Simulation summary

Q: What does r²SCAN+rVV10 give for interstitial H in SrBi4Te4 (P-3m1) (remark: may include the filling of a band)?
A: The binding energy of one added H atom is -0.98 eV.

Q: What does HSE give for NiCu16ZnGe6 (Pm)?
A: The energy of formation is -0.05 eV/atom.

Q: What does r²SCAN give for GaFeMn₄BaAs₂ (P4/mmm)?
A: The largest atomic moment is 3.60 μB, the magnetisation is 0.00 T, the size of the spin polarisation at Fermi level is 0.00 % and the lead of parallel spins over the best other order is -9 meV per magnetic atom.

Q: What does r²SCAN+rVV10 give for Cs2Sc5Cu6Sn6 (P3m1)?
A: The energy of formation is -0.49 eV/atom.

Q: What does r²SCAN+rVV10 give for the (201) surface of CdIn2O2Br4 (P21/c)?
A: The surface energy is 0.41 J/m2.

Q: What does G0W0 with spin-orbit coupling give for Li₂TeO₄ (lithium tellurate) (P2₁/c)?
A: The calculated band gap is 4.85 eV.

Task: estimate the r²SCAN+rVV10 result for the (011̄1) face of ordered Ge₀.₂₅Si₀.₇₅ (P3̄m1) (remark: may be polar).
Answer: surface energy 1.42 J/m2

Task: estimate the r²SCAN result for ScTaC2 (Pnma).
Answer: volume 12.5 Å³/atom

Task: estimate the r²SCAN+rVV10 result for ordered Ga₀.₈₇₅Al₀.₁₂₅As (F4̄3m).
Answer: density 5.13 g/cm³, energy above competing phases 2 meV/atom and cohesive energy 3.55 eV/atom

Q: What does HSE give for CuMgZn2AlSe2S3 (C2221)?
A: The calculated band gap is 2.76 eV.

Q: What does r²SCAN give for TiZrGe (P4/nmm)?
A: The density is 6.43 g/cm³, the energy above competing phases is -46 meV/atom, the cohesive energy is 5.58 eV/atom and the states at Fermi level is 0.45 per eV per atom.

Task: estimate the r²SCAN+U result for GaAs₃O₉ (C2/c).
Answer: volume 13.7 Å³/atom